Calculated properties

Within rev-vdW-DF2, IrCl(CO)3 adsorbed on Al-precovered Ir(111) with 11.6 Al atoms per nm² (A = 1.03 nm²) (remark: the surface itself rearranges; an adsorbed state may be short-lived; it may split as it lands; the search may have missed a lower arrangement of the layer) is found to have a net Bader charge on the adsorbate of -1.28 e, a work function change on adsorption of 0.22 eV and a highest harmonic wavenumber of the adsorbate of 2012 cm-1.
Within rev-vdW-DF2, CH2CH2OH/Ru(0001) precovered with p-cymene at a density of 0.6 nm⁻² (1.59 nm² cell, cymene: p-cymene) is found to have a net Bader charge on the adsorbate of -0.27 e, a work function change on adsorption of -0.29 eV and a highest harmonic wavenumber of the adsorbate of 3515 cm-1.